formula & case & method & remark & result \\
\hline
gaseous BCl3(NHMe2) & name: trichloro(dimethylamine)boron & G0W0@ωB97X-D3(BJ)//ωB97X-D3(BJ) & - & binding energy of occupied level 7 (counted from the highest, with levels of like energy grouped) 14.7 eV; binding energy of occupied level 8 (counted from the highest, with levels of like energy grouped) 15.2 eV; binding energy of occupied level 9 (counted from the highest, with levels of like energy grouped) 15.5 eV; binding energy of occupied level 10 (counted from the highest, with levels of like energy grouped) 16.1 eV; binding energy of occupied level 11 (counted from the highest, with levels of like energy grouped) 17.0 eV; binding energy of occupied level 12 (counted from the highest, with levels of like energy grouped) 18.2 eV \\
amorphous In-Ga-Zn oxide (In:Ga:Zn = 4:1:1) & Zn atom (bonded to 4 O; 3.55 Å from the defect) at an O vacancy (charge 0; the missing O was bonded to 2 In, 1 Ga and 1 Zn; nearest metals Zn at 1.7 Å, Ga at 2.0 Å, In at 2.4 Å, In at 2.6 Å and Ga at 3.2 Å) & r2SCAN & not checked against measurements; a learned potential made the glass; with the core hole its sign may differ & initial-state Zn 1s binding-energy shift (relative to its element's mean in the defect-free film) -0.29 eV; initial-state Zn 1s binding-energy shift (relative to the same atom without the defect) 0.02 eV \\